First-principles data

Compound; Space group; System; Theory; Result
MnP-type rhodium monogermanide (100) surface; -; thickness t = 8.6 Å; DFT-PBEsol; density of states within about 0.2 eV of the Fermi level 0.681 states/eV per atom
HfNi2Sb; P63/mmc; Nb substituting for Hf, 12.5% Nb; DFT-PBEsol; density of states within about 0.4 eV of the Fermi level 0.572 states/eV per atom